## AlGeAs (space group P3m1)
r2SCAN results
volume: 23.0 Å³ per atom

## Cs3AlBi2 (space group P21/c)
r2SCAN+rVV10 results
volume: 46.8 Å³ per atom

## CoAl(BO3)2 (space group R-3)
HSEsol results
volume: 7.7 Å³ per atom

## SrY3Te4 (space group Pm-3m)
r2SCAN+rVV10 results
volume: 30.5 Å³ per atom

## YPdGa6 (space group P4/mmm)
r2SCAN results
volume: 18.3 Å³ per atom

## Ga2HfS4 (space group P3m1)
r2SCAN+rVV10 results
volume: 22.1 Å³ per atom

## Be4SiO3N2 (space group I-4m2)
HSE06 results
volume: 7.4 Å³ per atom

## Zr2CO (space group I41/amd)
r2SCAN results
volume: 12.6 Å³ per atom

## ZrBeSi (space group P63/mmc)
r2SCAN results
volume: 14.5 Å³ per atom

## ordered Mg0.5Cd0.375Zn0.125Te (space group P-4)
r2SCAN+rVV10 results
volume: 33.1 Å³ per atom

## Mg2SnO4 (space group P4122)
r2SCAN results
volume: 11.5 Å³ per atom

## CoNiBe2 (space group Fm-3m)
r2SCAN+rVV10 results
volume: 8.5 Å³ per atom